{"compound": "cyclo[C(CH(CH3)2)CH2CH2CH(CH3)CHCH]_ad → cyclo[C(CH(CH3)2)CH2CH2C(CH3)CHCH]_ad + H_ad on the (0001) surface of Ru", "method": "harmonic transition-state theory on RPBE//rev-vdW-DF2", "log10(kf/s⁻¹) at 200 °C": 8.2, "log10(kf/s⁻¹) at 300 °C": 9.2, "log10(kf/s⁻¹) at 400 °C": 9.9, "common logarithm of the rate constant of the back reaction in s⁻¹ per site, at 300 °C and unit coverages": 7.8}
{"compound": "hydroxyl-covered (0001) face of alpha-Al2O3 with 15.3 bridged OH groups/nm²", "system": "band of the C-C stretch of CH bonded to two C and Hf (mixed with the bend of CH bonded to two C and Hf; the 2nd highest in wavenumber of 4 such; 2 modes per cell) at the reacting site after the step O-H* + Hf(MeCp)2Me(OMe) → O-Hf(MeCp)2(OMe)* + CH4, 1.4 nm² cell", "method": "r2SCAN+rVV10", "remark": "the product may have lower forms", "bond length averaged over the stretching bonds [Å]": 1.414, "longitudinal interatomic force constant (Cartesian IFC) of the bond [eV/Å²]": 29.3, "fraction of the band's vibrational character from the assigned motion [%]": 55}
{"compound": "wurtzite Al0.75Sc0.25N alloyed with Y at 16.7% of the cation sites", "system": "stress-free, one quasi-random Al28Sc12Y8N48 cell, single domain", "method": "HSE", "remark": "not checked against measurements", "elastic stiffness C11 [GPa]": 267, "elastic stiffness C12 [GPa]": 142, "elastic stiffness C13 [GPa]": 129, "elastic stiffness C33 [GPa]": 191, "elastic stiffness C44 [GPa]": 93}
{"compound": "non-crystalline In–Ga–Zn oxide with [In]:[Ga]:[Zn] = 4:2:3", "system": "Zn atom (bonded to 4 O; 3.89 Å from the defect) at interstitial H (charge -1; as H on metal; nearest metals In at 1.8 Å, In at 2.0 Å, Ga at 2.8 Å, Zn at 3.3 Å and Zn at 3.4 Å)", "method": "LAK on r2SCAN geometries", "remark": "such values missed their lab check; a learned potential made the glass; usually not the lowest form at this charge; includes a lasting rearrangement of the glass", "zinc-67 quadrupolar coupling C_Q [MHz]": -25.7}
{"compound": "O_Te point defect in suspended monolayer GaTe", "method": "dielectric-dependent range-separated hybrid r2SCAN", "remark": "depends on the cell's size; such values missed their lab check", "(0/-1) thermodynamic transition level above the valence band edge [eV]": 2.54, "(0/-1) thermodynamic transition level below the conduction band edge [eV]": 0.29, "ε(0/-1) − E_vac [eV]": -3.55}
{"compound": "ZB InP", "system": "Ga_In, neutral, 1e20 defects/cm³", "method": "PBEsol (partly with r2SCAN force constants) + T-matrix and Boltzmann transport", "remark": "the same calculation in r2SCAN missed its lab check", "kL (T = 200 K) [W m-1 K-1]": 49.0, "kL (T = 400 K) [W m-1 K-1]": 24.1, "kL (T = 600 K) [W m-1 K-1]": 14.9}
{"compound": "t-phase (P42/nmc) Hf0.5Zr0.5O2 with W dopants on 12.5% and compensating vacancies on 6.25% of the cation sublattice", "system": "stress-free, one quasi-random Zr14Hf12W4O64 cell", "method": "HSE", "remark": "not checked against measurements; the tetragonal cell is distorted, and is tetragonal only on average", "mean high-frequency relative permittivity": 4.59}
{"compound": "Pd2LuSi", "space_group": "#62", "system": "r2SCAN structure, axes c < b < a", "method": "PBEsol + Boltzmann transport with a constant relaxation time", "remark": "the same calculation in r2SCAN missed its lab check on Hall coefficients for a constant mean free path; so anisotropic that a polycrystal's value can lie far from the mean", "low-field Hall coefficient R0 for H ∥ a at T = 295 K [×10⁻¹⁰ m³/C]": -9.38, "normal Hall coefficient at 295 K (low field along b, negative for n-type conduction) [×10⁻¹⁰ m³/C]": -5.58, "ordinary Hall resistivity per unit field ρH/B at 295 K for weak B along c (negative for electron-like conduction) [×10⁻¹⁰ m³/C]": -4.61, "ordinary Hall coefficient R0 in the weak-field limit at 295 K, averaged over directions (negative for electron-like carriers) [×10⁻¹⁰ m³/C]": -6.52}
{"compound": "TiSi2", "space_group": "#70", "system": "free-standing (111) slab, 1.98 nm thick,, with a the shortest axis and c the longest, 32 atomic layers, both faces Si-terminated and cut 0.28 Å above the next Si layer", "method": "PBEsol on rescaled r2SCAN geometries", "remark": "not checked against measurements; partly reconstructed from the ideal cut", "energy ΔE above the bulk crystal at T = 0 K with diamond-phase Si as the reservoir for atoms in excess of stoichiometry [eV/atom]": 0.177, "nominal-area surface energy γ (0 K, excess atoms at the chemical potential of bulk Si in the diamond structure) [J/m2]": 2.03}
{"compound": "elementary step CH2CCHCCH* + * → CHCCHCCH* + H* on Mo(321)", "method": "r2SCAN+rVV10//rev-vdW-DF2", "remark": "not checked against measurements", "reaction energy for separately adsorbed reactants and products [eV]": -0.58}
{"compound": "amorphous Ga2O3", "system": "Ga atom (bonded to 4 O at 1.82 to 1.88 Å), defect-free, quenched sample 3", "method": "LAK on r2SCAN geometries", "remark": "such values missed their lab check; a learned potential made the glass", "gallium-71 quadrupolar coupling C_Q [MHz]": 23.4}
{"compound": "gaseous Pd(allyl)F", "system": "name: (allyl)fluoropalladium", "method": "B2GP-PLYP-D3(BJ)//ωB97X-D3(BJ)", "remark": "not checked against measurements", "IE_v [eV]": 9.37, "AIE [eV]": 9.03, "EA_vert [eV]": 0.67, "EA_ad [eV]": 1.09, "VDE of the anion [eV]": 1.39}
{"compound": "low-density a-InGaZnO4 model with ρ = 5.24 g·cm⁻³", "system": "O atom (neighbours Zn at 1.92 Å (which has 3 O), In at 2.14 Å (5 O), Zn at 2.25 Å (4 O), In at 2.37 Å (3 O); 2.11 Å from the defect) at an O vacancy holding one H (charge -1; as H on metal; the missing O was bonded to 1 In, 1 Ga and 1 Zn; nearest metals Zn at 1.6 Å, Ga at 2.1 Å, In at 2.7 Å, In at 3.6 Å and In at 3.7 Å)", "method": "LAK on r2SCAN geometries", "remark": "such values missed their lab check; a learned potential made the glass; metals trap two of the electrons, and in HSE06 such forms are almost never as stable as charge +1; includes a lasting rearrangement of the glass", "¹⁷O QCC (C_Q) [MHz]": -2.85, "EFG asymmetry parameter η": 0.85}
{"compound": "zinc blende Ge0.5Si0.5", "system": "Fe_Ge, ordered model, neutral, 1e20 defects/cm³", "method": "r2SCAN + T-matrix and Boltzmann transport", "remark": "this method missed its lab check; the real, disordered material conducts heat much less well", "lattice thermal conductivity at 300 K with a boundary scattering length of 20 nm [W m-1 K-1]": 9.20, "lattice thermal conductivity at 300 K with a boundary scattering length of 100 nm [W m-1 K-1]": 22.6, "lattice thermal conductivity at 300 K with a boundary scattering length of 1000 nm [W m-1 K-1]": 48.5}
{"compound": "CoAl-on-CoAl(110) atomic layer deposition (thermal, CoCl2 → AlH3(N(CH3)3), Al/Co-terminated substrate)", "system": "doses: 10 Pa for 2 s then 100 Pa for 10 s, with 5 s purges", "method": "a mean-field microkinetic model on RPBE//rev-vdW-DF2 (worse than guessing on published processes)", "remark": "this model missed its lab check; growth from the precursor alone may be false; unlimited, CVD-like growth from an endless supply of gas, off the film's composition, with solid C favoured; the amount may depend on the film's assumed reach; the co-reactant alone keeps depositing its own metal", "net areal density of Al atoms added per cycle at 300 °C [atoms/nm²]": 2.1e+06, "net areal density of Co atoms added per cycle at 300 °C [atoms/nm²]": 44, "net areal density of Al atoms added per cycle at 400 °C [atoms/nm²]": 1.1e+07, "net areal density of Co atoms added per cycle at 400 °C [atoms/nm²]": 43}
{"compound": "H_i defect in amorphous In-Ga-Zn oxide, cation ratio In:Ga:Zn = 1:1:4", "system": "charge +1, as a hydroxyl whose O is bonded to Zn at 1.97 Å, Zn at 2.09 Å, In at 2.18 Å, with the next O 1.47 Å from H", "method": "r²SCAN", "remark": "a learned potential made the glass; this method's wavenumbers just missed their lab check", "harmonic vibrational frequency of the O-H stretch [cm⁻¹]": 2374, "R_O-H [Å]": 1.035, "Bader charge of the hydrogen atom [e]": 0.63}
{"compound": "rutile-structured TiO2 with 2 aluminum substituted for titanium and 1 missing oxygen atom per 8 formula units", "system": "lowest arrangement found, (001) film at -1% biaxial strain, space group Cm, the ideal rutile cell's axes a ≤ b, single domain at 0 K and fixed strain", "method": "r2SCAN+rVV10 with PBEsol's Born charges and ε∞", "remark": "this method missed its lab check; undoped rutile TiO2 comes out much too soft", "isotropic average of the static dielectric tensor": 42.1, "out-of-plane static κ": 64.6, "static relative permittivity along the a axis": 30.9, "static εr along b": 30.9, "static permittivity parallel to the c axis": 64.7}
{"compound": "HfCl4/fluorinated w-ZnO(10-10) (11.9 F nm⁻²)", "system": "coverage 0.75 per nm², intact", "method": "ωB97M-V//r2SCAN+rVV10", "remark": "not checked against measurements; the surface is metastable, as it has a lower form; at best metastable, as a reacted form is lower in r2SCAN+rVV10; a bond of the surface opens", "E_slab+ads − E_slab − E_ads,free [eV]": -2.48}
{"compound": "O vacancy near the interface of nitrided SiO2 on Si(001)", "system": "0.2 Å into the amorphous SiO2 from interface 1, total charge 0, reaction: Si-Si + H2 → Si-H + H-Si", "method": "HSE", "remark": "one path at one site in one model; an end point may not be fully relaxed; not checked against measurements", "FS energy referenced to the separated reactants, neutral site and gas-phase H2 [eV]": 0.31}
{"compound": "GaAs (space group F-43m) doped with B to 1.4×10²¹ cm⁻³ (6.25% substitution of Ga)", "system": "periodic array of neutral dopants, at the undoped r2SCAN lattice, no spin-orbit coupling", "method": "TASK on r2SCAN geometries", "remark": "not checked against measurements", "position of the L conduction-band minimum relative to Ec before doping [eV]": 0.340, "doping-induced shift of the L valley relative to the conduction band edge [eV]": 0.056}
{"compound": "hydroxylated monoclinic HfO2(-111), with 2.3 terminal OH and 2.3 bridging OH per nm²", "system": "surface Hf atom (bonded to 6 O, and to O of the adsorbate; 1.6 Å below the adsorbate-free surface's top heavy atom; one of 2 alike) beside the adsorbed product of the step O-H* + Si(OEt)4 → O-Si(OEt)3* + EtOH, coverage 0.76 per nm²", "method": "r2SCAN+rVV10", "remark": "the product may have lower forms", "smallest bonded Hf–O distance [Å]": 2.03, "max. Hf-O bond distance [Å]": 2.21, "surface–adsorbate Hf–O bond length [Å]": 2.20}
{"compound": "O_i defect in amorphous In-Ga-Zn oxide, cation ratio In:Ga:Zn = 2:1:2", "system": "at a site where it rests at charge 0 as a peroxide ion, with O bonded to Zn at 1.94 Å, Zn at 1.95 Å, and O bonded to Ga at 1.90 Å, Zn at 2.10 Å", "method": "HISS", "remark": "a learned potential made the glass; not checked against measurements, and a related check on crystals missed; a single hole may be bound too weakly; one site in one model", "(0/-1) thermodynamic transition level below the conduction band edge [eV]": 0.43, "(-1/-2) thermodynamic transition level below the conduction band edge [eV]": 1.82, "(0/-1) thermodynamic transition level above the valence band edge [eV]": 2.74, "(-1/-2) thermodynamic transition level above the valence band edge [eV]": 1.35}
{"compound": "an adlayer of CH3C on Pt(111)", "system": "1.29 nm² cell", "method": "r2SCAN+rVV10//rev-vdW-DF2", "E_f per adsorbate at 0.8 nm⁻² (average, referenced to CH4(g) and H2(g)) [eV]": 0.79, "E_f per adsorbate at 3.1 nm⁻² (average, referenced to CH4(g) and H2(g)) [eV]": 0.94, "E_f per adsorbate at 4.7 nm⁻² (average, referenced to CH4(g) and H2(g)) [eV]": 1.09, "E_f per adsorbate at 6.2 nm⁻² (average, referenced to CH4(g) and H2(g)) [eV]": 1.30, "E_f per adsorbate at 7.8 nm⁻² (average, referenced to CH4(g) and H2(g)) [eV]": 1.52, "E_f per adsorbate at 8.6 nm⁻² (average, referenced to CH4(g) and H2(g)) [eV]": 1.65}
{"compound": "gas-phase oxidative addition Rh(acac) + N2H4 → Rh(acac)(NH2)2", "system": "acac: acetylacetonate", "method": "transition-state theory with Eckart tunneling on r2SCAN-D4//ωB97X-D3(BJ)", "remark": "the same calculation in ωB97M-V missed its lab check on rates; a ground state's spin is unsure; may be far slower at low pressure", "log10 of the high-pressure-limit rate constant (cm³ molecule⁻¹ s⁻¹) at 100 °C": -9.4, "log10 of the high-pressure-limit rate constant (cm³ molecule⁻¹ s⁻¹) at 200 °C": -9.7, "log10 of the high-pressure-limit rate constant (cm³ molecule⁻¹ s⁻¹) at 300 °C": -10.3, "log10 of the high-pressure-limit rate constant (cm³ molecule⁻¹ s⁻¹) at 400 °C": -10.8}